First-principles data

Task: estimate the HSEsol result for Ta₂NbVO₁₀ (space group Pm, no. 6).
Answer: calculated energy gap 2.82 eV

Task: estimate the DFT-PBE result for α-Zr ((101̄0) in-plane biaxial strain of +1.5%).
Answer: calculated energy gap 0.00 eV
Experimentally, unstrained Zr (hexagonal, P63/mmc) has a band gap of 0 eV (a metal, no gap).

Task: estimate the RPBE result for ordered Mg₀.₅Zn₀.₂₅Cd₀.₂₅O (space group P4̄m2, no. 115) (ε_[110] = +1%, uniaxial).
Answer: calculated energy gap 1.39 eV

Task: estimate the DFT (r2SCAN) result for WO₃ (space group Pm3̄m, no. 221) (ε_[110] = -2%, uniaxial).
Answer: calculated energy gap 0.91 eV
As measured, unstrained WO3 (monoclinic, P21/c) has a band gap of 2.8 eV.

Q: What does hybrid DFT (HSE06) give for CaFBr (space group P4/nmm, no. 129) (fixed CaFCl cell)?
A: The calculated energy gap is 6.04 eV.

Task: estimate the PBEsol+U result for ordered Mg₀.₇₅Zn₀.₂₅O (space group Pm3̄m, no. 221) ((001) in-plane biaxial strain of +2%).
Answer: calculated energy gap 2.27 eV

Q: What does hybrid DFT (HSE06) give for Ge2STe (space group Pm) (+1.6% biaxial strain in the (100) plane, other dimensions held)?
A: The calculated energy gap is 0.59 eV.

Task: estimate the PBEsol+D3 result for AlN (space group Fm-3m).
Answer: calculated energy gap 4.45 eV
In experiments on AlN (hexagonal), the band gap is 6.2 eV (300 K, direct).

Task: estimate the HSE06@PBE result for MgB₂SnO₆ (space group R3̄, no. 148).
Answer: calculated energy gap 5.39 eV

Task: estimate the DFT (LDA) result for RuRh (space group C2, no. 5) ((010) in-plane biaxial strain of -1%).
Answer: calculated energy gap 0.00 eV

Q: What does HSE06@PBE give for PbSi₅C₆ (space group P3m1, no. 156)?
A: The calculated energy gap is 1.04 eV.

Task: estimate the DFT-PBEsol result for In₄N₃As (space group Amm2, no. 38) ((010) in-plane biaxial strain of +2%).
Answer: calculated energy gap 0.00 eV

Q: What does B3PW91 give for tetragonal perovskite PbTiO₃?
A: The calculated energy gap is 3.06 eV.

Task: estimate the hybrid DFT (HSE06) result for ScNbGe₂F₆ (space group Amm2, no. 38) (fixed ScNbSn₂F₆ cell).
Answer: calculated energy gap 0.00 eV

Q: What does DFT (r2SCAN) give for HfSnS₄ (space group P2₁/m, no. 11) (fixed HfTiS₄ cell)?
A: The calculated energy gap is 0.24 eV.

Task: estimate the DFT (LDA) result for Rh₆AgNi (space group P6̄m2, no. 187).
Answer: calculated energy gap 0.00 eV